Calculated properties

[r2SCAN] Ti-Mn-Co compound TiMn2Co5 (space group I4/mmm): net magnetization = 1.7 Bohr magnetons per atom
[r2SCAN+U] VO(OH) (space group Pnma): net magnetization = 0.5 Bohr magnetons per atom
[r2SCAN+U] CrRhTiO6 (chromium rhodium titanium oxide) (space group P42nm): net magnetization = 0.1 Bohr magnetons per atom
[r2SCAN] Ti3Co4Ge2Si2 (space group Immm): net magnetization = 0.0 Bohr magnetons per atom